With DFT (LDA), we obtain for a (100)-oriented B20 CoSi surface [P213, #198] (no spin) a surface energy σ of 2.4 J/m2.